Calculations on Cs2MnCl4Br2 (space group I4/mmm) with DFT-PBEsol yield a largest spin moment on one atom of 2.876 μB, a magnetocrystalline anisotropy (positive for an easy axis) of -0.057 meV/atom, a magnetocrystalline anisotropy per volume (positive for an easy axis) of -0.304 MJ/m³ and an orbital moment of the most magnetic element of -0.006 μB.

Calculations on Bi4Sb2Se9 (space group C2/m) with PET-MAD-S 1.6+D3(BJ) (machine-learned potential) yield a bulk modulus of 32 GPa.